t-ZrO2 (space group P42/nmc) co-doped with 6.25% Gd and 3.12% Ti on cation sites plus 1.56% compensating V_O per O site (stress-free, Zr29Gd2TiO63 SQS supercell, one configuration) was studied in r2SCAN+rVV10 (remark: not checked against measurements), where its Hill bulk modulus, BH equals 199 GPa and its shear modulus (Voigt–Reuss–Hill average) equals 66 GPa.
monoclinic (P21/c) ZrO2 with Be on 9.38% of the cation sites and compensating vacancies on 4.69% of the O sites (stress-free, one quasi-random Zr29Be3O61 cell) was studied in r2SCAN+rVV10 (remark: not checked against measurements), where its Hill bulk modulus, BH equals 171 GPa and its shear modulus (Voigt–Reuss–Hill average) equals 80 GPa.
Within DFT-PBEsol, polar orthorhombic (Pca21) Hf0.5Zr0.5O2 with Y on 6.25% of the cation sites, compensating vacancies on 1.56% of the O sites and uncompensated vacancies on 1.56% of the O sites (stress-free, one quasi-random Hf15Zr15Y2O62 cell) (remark: not checked against measurements) is found to have a Hill bulk modulus, BH of 204 GPa and a shear modulus (Voigt–Reuss–Hill average) of 97 GPa.
Within hybrid DFT (HSE06), polar orthorhombic (Pca21) ZrO2 with Sr on 3.12% of the cation sites and Ta on 6.25% of the cation sites (stress-free, Zr29Ta2SrO64 SQS supercell, one configuration) (remark: not checked against measurements) is found to have a Hill bulk modulus, BH of 198 GPa and a shear modulus (Voigt–Reuss–Hill average) of 104 GPa.
Within r2SCAN+rVV10, tetragonal ZrO2 (P42/nmc) (at its own relaxed lattice constants) (remark: not checked against measurements) is found to have a Hill bulk modulus, BH of 195 GPa and a shear modulus (Voigt–Reuss–Hill average) of 79 GPa.
Within r2SCAN+rVV10, monoclinic (P21/c) Hf0.5Zr0.5O2 with Mn on 9.38% of the cation sites and compensating vacancies on 4.69% of the O sites (stress-free, one quasi-random Zr15Hf14Mn3O61 cell) (remark: not checked against measurements) is found to have a Hill bulk modulus, BH of 193 GPa and a shear modulus (Voigt–Reuss–Hill average) of 85 GPa.
polar o-phase (Pca21) ZrO2 containing uncompensated O vacancies at a site concentration of 4.69% (unstrained Zr32O61 supercell) was studied in r2SCAN+rVV10 (remark: not checked against measurements), where its Hill bulk modulus, BH equals 196 GPa and its shear modulus (Voigt–Reuss–Hill average) equals 104 GPa.
Within hybrid DFT (HSE06), Gd,Sc-codoped polar orthorhombic (Pca2_1) Hf0.5Zr0.5O2 with Gd on 6.25% and Sc on 6.25% of the cation sites and compensating vacancies on 3.12% of the O sites (stress-free, Hf14Zr14Gd2Sc2O62 SQS supercell, one configuration) (remark: not checked against measurements; the polar phase is strongly distorted) is found to have a Hill bulk modulus, BH of 195 GPa and a shear modulus (Voigt–Reuss–Hill average) of 88 GPa.